Q: What does B2GP-PLYP-D3(BJ)//ωB97X-D3(BJ) give for the gas-phase dissociative electron attachment e⁻ + SnH2(vinyl) → SnH(vinyl)⁻ + H (remark: not checked against measurements)?
A: The thermochemical threshold Eth(0 K) is 0.78 eV.

Task: estimate the PBE0-D3(BJ)//ωB97X-D3(BJ) result for the gas-phase dissociative electron attachment e⁻ + HfF4(OH2) → HfF3(OH2)⁻ (as loosely held pieces) + F (remark: not checked against measurements).
Answer: thermochemical threshold Eth(0 K) 6.00 eV

Task: estimate the PBE0-D3(BJ)//ωB97X-D3(BJ) result for the electron-attachment-induced cleavage of vapor-phase CoF₂ into neutral CoF and the atomic fluorine anion (remark: not checked against measurements; a ground state's spin is unsure).
Answer: thermochemical threshold Eth(0 K) 2.07 eV

Q: What does ωB97M-V//ωB97X-D3(BJ) give for the gas-phase ion-pair formation e⁻ + Ta(NEtMe)3 → Ta(NEtMe)2⁺ (rearranged) + NEtMe⁻ + e⁻ (remark: not checked against measurements; a ground state's spin is unsure)?
A: The thermochemical threshold Eth(0 K) is 8.62 eV.

Task: estimate the ωB97M-V//ωB97X-D3(BJ) result for the gas-phase dissociative ionization e⁻ + Zr(MeCp)2Me(OMe) → Zr(MeCp)Me(OMe) + MeCp⁺ + 2 e⁻ (remark: not checked against measurements; a ground state's spin is unsure).
Answer: thermochemical threshold Eth(0 K) 11.96 eV

Q: What does ωB97M-V//ωB97X-D3(BJ) give for the RhH(OAc)⁻ + OAc channel of dissociative attachment to RhH(OAc)₂ in the gas phase (remark: not checked against measurements)?
A: The thermochemical threshold Eth(0 K) is 2.37 eV.

Q: What does r2SCAN-D4//ωB97X-D3(BJ) give for the gas-phase electron-impact dissociative ionization e + TiCl₃(NH₂) → TiCl₂(NH₂)⁺ + Cl + 2e (remark: not checked against measurements)?
A: The thermochemical threshold Eth(0 K) is 12.11 eV.

Task: estimate the B2GP-PLYP-D3(BJ)//ωB97X-D3(BJ) result for the gas-phase dissociative ionization e⁻ + RhOI2 → RhOI + I⁺ + 2 e⁻ (remark: not checked against measurements; includes a large, rough spin-orbit shift).
Answer: thermochemical threshold Eth(0 K) 12.43 eV

Q: What does r2SCAN-D4//ωB97X-D3(BJ) give for Br⁺ fragment ion production via e⁻ + CrBr₂ → CrBr + Br⁺ + 2e⁻ in the gas phase (remark: not checked against measurements)?
A: The thermochemical threshold Eth(0 K) is 15.06 eV.

Task: estimate the CCSD(T)//ωB97X-D3(BJ) result for the gas-phase electron-impact dissociative ionization e + SnOF₂ → SnF₂⁺ + O + 2e (remark: not checked against measurements).
Answer: thermochemical threshold Eth(0 K) 13.17 eV

Q: What does CCSD(T)//ωB97X-D3(BJ) give for the gas-phase dissociative ionization e⁻ + SbH2(vinyl) → SbH2 + C2H3⁺ + 2 e⁻ (remark: not checked against measurements)?
A: The thermochemical threshold Eth(0 K) is 11.33 eV.

Task: estimate the CCSD(T)//ωB97X-D3(BJ) result for the gas-phase dissociative electron attachment e⁻ + WBr2 → WBr + Br⁻ (remark: not checked against measurements).
Answer: thermochemical threshold Eth(0 K) 0.60 eV

Task: estimate the PBE0-D3(BJ)//ωB97X-D3(BJ) result for the gas-phase dissociative electron attachment e⁻ + HfCp(NMe2)2 → Hf(NMe2)2⁻ + Cp (remark: not checked against measurements).
Answer: thermochemical threshold Eth(0 K) 4.16 eV

Task: estimate the CCSD(T)//ωB97X-D3(BJ) result for the gas-phase ion-pair formation e⁻ + TaCl2(OEt) → TaCl2⁻ + OEt⁺ (rearranged) + e⁻ (remark: not checked against measurements; a ground state's spin is unsure).
Answer: thermochemical threshold Eth(0 K) 9.91 eV

Q: What does r2SCAN-D4//ωB97X-D3(BJ) give for the gas-phase ion-pair formation e⁻ + Sb(CF3) → Sb⁺ + CF3⁻ + e⁻ (remark: not checked against measurements; an atom's spin-orbit lowering may be too small)?
A: The thermochemical threshold Eth(0 K) is 9.32 eV.

Q: What does r2SCAN-D4//ωB97X-D3(BJ) give for the gas-phase dissociative ionization e⁻ + SiH2I → SiHI + H⁺ + 2 e⁻ (remark: not checked against measurements)?
A: The thermochemical threshold Eth(0 K) is 16.33 eV.

Task: estimate the CCSD(T)//ωB97X-D3(BJ) result for ion-pair production in the gas phase (e + MoSCl₄ → MoCl₄⁺ + S⁻ + e) (remark: not checked against measurements; some of this molecule's thresholds have a large triples correction).
Answer: thermochemical threshold Eth(0 K) 9.70 eV

Task: estimate the ωB97M-V//ωB97X-D3(BJ) result for the gas-phase dissociative ionization e⁻ + RuH2F2 → RuHF2⁺ + H + 2 e⁻ (remark: not checked against measurements).
Answer: thermochemical threshold Eth(0 K) 12.94 eV

Task: estimate the r2SCAN-D4//ωB97X-D3(BJ) result for the gas-phase ion-pair formation e⁻ + SiF3(NMe2) → SiF3⁻ + NMe2⁺ + e⁻ (remark: not checked against measurements; a ground state's spin is unsure; the ion is taken intact, though it has a lower isomer).
Answer: thermochemical threshold Eth(0 K) 10.62 eV

Task: estimate the ωB97M-V//ωB97X-D3(BJ) result for the gas-phase ion-pair formation e⁻ + AlMe(dmae) → AlMe⁺ + dmae⁻ + e⁻ (dmae: 2-dimethylaminoethoxo) (remark: not checked against measurements).
Answer: thermochemical threshold Eth(0 K) 9.87 eV

Q: What does r2SCAN-D4//ωB97X-D3(BJ) give for the gas-phase dissociative ionization e⁻ + Hf(SiMe3)Cl3 → Hf(SiMe3)Cl2⁺ (rearranged) + Cl + 2 e⁻ (remark: not checked against measurements)?
A: The thermochemical threshold Eth(0 K) is 11.59 eV.

Task: estimate the B2GP-PLYP-D3(BJ)//ωB97X-D3(BJ) result for the gas-phase dissociative electron attachment e⁻ + P(NH2)2 → P(NH2) + NH2⁻ (remark: not checked against measurements; a ground state's spin is unsure).
Answer: thermochemical threshold Eth(0 K) 2.60 eV

Q: What does r2SCAN-D4//ωB97X-D3(BJ) give for the gas-phase dissociative electron attachment e⁻ + TiCp2 → TiCp⁻ + Cp (remark: not checked against measurements; a ground state's spin is unsure; an electronic state is unsure)?
A: The thermochemical threshold Eth(0 K) is 4.30 eV.

Task: estimate the r2SCAN-D4//ωB97X-D3(BJ) result for the electron-attachment-induced cleavage of vapor-phase C₃F₆ into neutral CF₃CCF₂ and the atomic fluorine anion (parent molecule: hexafluoropropene) (remark: not checked against measurements).
Answer: thermochemical threshold Eth(0 K) 1.67 eV